Calculated properties

Formula; System; Functional; Core-level Al 2p3/2 binding-energy shift (relative to the substrate's own line) [eV]
bare α-Al2O3(0001); "surface Al atom (bonded to 3 O, and to O of the adsorbate; 0.3 Å above the adsorbate-free surface's top heavy atom) beside intact adsorbed iPrOH, coverage 0.73 per nm²"; HSE06 ΔSCF on r2SCAN+rVV10 geometries; -0.06